{"compound": "tetragonal La2PtGa", "space_group": "P4/mmm", "method": "DFT-HSE06", "remark": "doubtful", "density of states within about 0.2 eV of the Fermi energy [states/eV per atom]": 0.530}
{"compound": "trigonal ZrSn2Te6", "space_group": "P-31m", "method": "rVV10", "density of states within about 0.2 eV of the Fermi energy [states/eV per atom]": 0.944, "elastic stiffness c11 [GPa]": 52.86, "elastic stiffness c12 [GPa]": 30.25, "elastic stiffness c13 [GPa]": 29.66, "elastic stiffness c33 [GPa]": 44.20, "elastic stiffness c44 [GPa]": 0.10}